Calculated properties

We ran TASK on a Ge dangling bond (backed by two Ge and one Si) with N in place of the Ge near the interface of SiO2 on relaxed Si0.25Ge0.75(001) (Si₀.₂₅Ge₀.₇₅ side of interface 2, d = 0.5 Å) (remark: one site in one model; the same calculation in HSE06 missed its lab check) and found that its (-1/-2) charge transition level above the VBM of Si₀.₂₅Ge₀.₇₅ is 0.56 eV.